DFT-PBEsol run on trigonal ScIn₂YN₄ in No. 156, (112̄0) plane strained biaxially by +3%, remaining dimensions unchanged finished: energy relative to the unstrained cell = 20.98 meV/atom, mean in-plane stress, positive in tension = 7.163 GPa
DFT-PBEsol run on tetragonal PbSrZr₂O₆ in No. 123 finished: calculated band gap = 2.98 eV
DFT-PBEsol run on BaCaNb2O6 in Imm2 finished: energy of formation = -2.92 eV/atom
DFT-PBE run on Sc4YN5 in R-3m finished: energy of formation = -1.85 eV/atom
DFT-r2SCAN run on rhombohedral SnSi₆C₇ in No. 160, +1% (0001) biaxial strain finished: strain normal to the (0001) plane = -0.205 %
DFT-PBEsol run on monoclinic InAl₃B₂N₆ in No. 8 finished: mean distance from the In site to its 5 nearest neighbours = 2.249 Å
HSE06@PBE run on tetragonal Zn₂SeTe in No. 115 finished: calculated band gap = 1.69 eV; vs measured: ZnSe0.5Te0.5 (alloy, F-43m): band gap = 2.3 eV
PET-OMat-S (machine-learned potential) run on orthorhombic MnCoNi₂ in No. 47 finished: bulk modulus = 155 GPa
rev-vdW-DF2 run on trigonal Sn₂S₃Se in No. 156 finished: volume = 23.9 Å³/atom
DFT-PBE run on orthorhombic Mg₂Pr₃NiSn₄ in No. 63 finished: volume = 26.0 Å³/atom
RPBE run on monoclinic PdNi₇Si₈ in No. 8, -1% (001) biaxial strain finished: density of states within about 0.4 eV of the Fermi level = 0.286 states/eV per atom
DFT-PBEsol run on monoclinic CdZnNb₂S₇ in No. 5, +0.75% (001) biaxial strain finished: hole mass (harmonic mean over directions) = 0.490 m_e, energy relative to the unstrained cell = 0.237 meV/atom, mean in-plane stress, positive in tension = 0.350 GPa
SevenNet-l3i5 (machine-learned potential) run on trigonal Ta₂WCN₂ in No. 156 finished: shear modulus (Hill average) = 160.0 GPa, Young's modulus (Hill average) = 415.2 GPa, elastic constant C11 = 533.7 GPa, elastic constant C12 = 245.2 GPa, elastic constant C13 = 212.8 GPa, elastic constant C33 = 675.2 GPa
PET-OMat-S (machine-learned potential) run on trigonal WMo₃N₄ in No. 164 finished: elastic constant C44 = 211.4 GPa
DFT-PBEsol run on Ga₂SSeTe, nanosheet finished: density of states within about 0.2 eV of the Fermi level = 0.251 states/eV per atom
DFT-r2SCAN run on AgCu5Sn2 in Pmm2, -0.8% biaxial strain in the (001) plane finished: density of states within about 0.2 eV of the Fermi level = 0.244 states/eV per atom, mean in-plane stress, positive in tension = -1.156 GPa
PET-OMat-S (machine-learned potential) run on Hg3S2Se in Imm2 finished: shear modulus (Hill average) = 15.91 GPa, Young's modulus (Hill average) = 42.80 GPa, Poisson's ratio (Hill average) = 0.345, longitudinal speed of sound in a polycrystal = 3.034 km/s, transverse speed of sound in a polycrystal = 1.475 km/s, elastic Debye temperature = 162.1 K
DFT-PBEsol run on stannite Cu₂CdSiTe₄ in No. 121, under 4 GPa pressure finished: volume = 25.6 Å³/atom
DFT-PBE run on hexagonal SrCuP in No. 194 (remark: doubtful) finished: density of states within about 0.2 eV of the Fermi level = 0.089 states/eV per atom
rev-vdW-DF2 run on trigonal ZrSeTe in No. 156 finished: density of states within about 0.2 eV of the Fermi level = 0.230 states/eV per atom, mean Fermi velocity = 3.919 10⁵ m/s
HSE06@PBE run on monoclinic Ge₂SeTe in No. 8 finished: calculated band gap = 0.65 eV
rev-vdW-DF2 run on orthorhombic WMo₃S₂Te₆ in No. 44 finished: energy of formation = -0.39 eV/atom
PBE+D3(BJ) run on monoclinic WTiMo₂Se₈ in No. 6 finished: volume = 20.4 Å³/atom
HSE06@PBE run on GaP in R-3m, +2% biaxial strain in the (11-20) plane, other dimensions held finished: calculated smallest direct gap = 1.876 eV; vs measured: unstrained GaP (F-43m): smallest direct gap = 2.74 eV (approximate)
DFT-PBEsol run on tetragonal YSc₄AlN₆ in No. 99 finished: lattice constant a = 3.192 Å, lattice constant c = 13.45 Å, density = 4.602 g/cm³, mean distance to the nearest neighbour = 2.146 Å
PET-OMat-S (machine-learned potential) run on rhombohedral MgZnO₂ in No. 160, -1.2% (0001) biaxial strain finished: volume = 12.1 Å³/atom
PW91 run on triclinic SnGeSi₂O₈ in No. 1, (001) plane strained biaxially by +2.4%, remaining dimensions unchanged finished: calculated smallest direct gap = 2.780 eV
DFT-PBE run on HfTa2NbC4 in Cmmm, +1.5% uniaxial strain along [100] finished: lattice constant a = 6.485 Å, lattice constant b = 9.014 Å, lattice constant c = 3.175 Å, density = 12.19 g/cm³, mean distance to the nearest neighbour = 2.249 Å, shortest distance from Hf to its first shell of neighbours = 2.269 Å
Stillinger-Weber (force field) run on trigonal Cd₃HgSTe₃ in No. 156 finished: bulk modulus = 47 GPa
r2SCAN+D4 run on β-InSe in P63/mmc, +0.8% biaxial strain in the (0001) plane finished: energy relative to the unstrained cell = 0.989 meV/atom, mean in-plane stress, positive in tension = 0.652 GPa
DFT-r2SCAN run on monoclinic Al₆Sb₅As in No. 6, [100] axis strained uniaxially by +3% finished: calculated smallest direct gap = 0.944 eV
WC run on orthorhombic Fe₂PtCo in No. 65 finished: net moment = 1.83 μB/atom